Simulation summary

formula & case & method & remark & result \\
\hline
amorphous InGaZnO4 (cooled at 3 K/ps) & Ga atom (with a share of the trapped electrons; neighbours O at 1.86 and 1.87 Å; nearest metal Ga at 2.56 Å; 3.53 Å from the defect) at an O vacancy holding one H (charge -1; as H on metal; the missing O was bonded to 1 Ga and 2 Zn; nearest metals Ga at 1.8 Å, Zn at 2.0 Å, Zn at 2.7 Å, Ga at 3.0 Å and Ga at 3.3 Å) & HSE06 ΔSCF on r2SCAN geometries & not checked against measurements; a learned potential made the glass; metals trap two of the electrons, and in HSE06 such forms are almost never as stable as charge +1; includes a lasting rearrangement of the glass; without the cell's charged background, about 0.2 eV higher per unit of positive charge & core-level Ga 2p binding-energy shift (relative to its element's mean in the defect-free film) -0.35 eV \\
α-cristobalite SiO2(101) with 4.9 single Si-OH groups per nm² & reaction Y-O-H* + Hf(NMe2)4 → Y-O-Hf(NMe2)3* + HNMe2 (next cycle's ligand exchange; following O-H* + YCp3 → O-Y(C5H5)2* + CpH and then O-Y(C5H5)2* + H2O → O-Y(C5H5)(OH)* + CpH and then O-Y(C5H5)(OH)* + H2O → O-Y(OH)2* + CpH; the grafted Y is bonded to three O and one OH of the surface), 1.63 nm² cell & ωB97M-V//r2SCAN+rVV10 & not checked against measurements; a surface group had already gained or lost an atom, unlike in the equation; other bonds change too; the reference surface relaxed to a lower form; the starting fragment isn't quite the equation's & reaction energy (from the separated reactants to the separated products) -3.02 eV \\
c-[CCCH(O)CHCH]* + O* → c-[CCCCH(O)CH]* + OH* on Ru(10-15) & - & harmonic transition-state theory on rev-vdW-DF2 & this method missed its lab check on barriers & log10 of the forward rate constant in s⁻¹ (200 °C, per site at unit coverages) -3.8; log10 of the forward rate constant in s⁻¹ (300 °C, per site at unit coverages) -0.8; log10 of the forward rate constant in s⁻¹ (400 °C, per site at unit coverages) 1.4; log10 of the backward rate constant in s⁻¹ (300 °C, per site at unit coverages) 2.4 \\
amorphous HfO2 with 6.7×10¹⁴ OH/cm² & reaction O-H* + HfI4 → O-HfI3* + HI at a full inhibitor layer of butylphosphonic acid (bound by BuPO3H2 + OH* → PC4H10O3* + H2O; 3.3 per nm²), less one molecule per cell,, 1.19 nm² cell & HSE06-D3(BJ)//r2SCAN+rVV10 & not checked against measurements; one patch of a glass that a learned potential made & reaction energy (from the separated reactants to the separated products) -0.62 eV \\
bare Si(100) slab with p(2×2) dimer buckling & Ta atom (bonded to 5 N) of intact adsorbed Ta(NMe2)5, coverage 0.85 per nm² & r2SCAN on r2SCAN+rVV10 geometries & partly dissociated, with a bond stretched by over 18%; at best metastable, as a reacted form is lower; less sure, as electrons probably drifted into a level that the hole pulls down & Bader charge of Ta (with the core hole, counting its charge) 2.04 e; adsorbate's gain of Bader electrons with the core hole (which overstates the charge transfer) 0.67 \\
isolated Cu adatom on Mo(110) with 25% Mg in the top layer & - & PBEsol & the same calculation in r2SCAN+rVV10 missed its lab check on metal adatoms; the added element's arrangement is assumed & adsorption energy from the free atom (negative if bound) -3.912 eV \\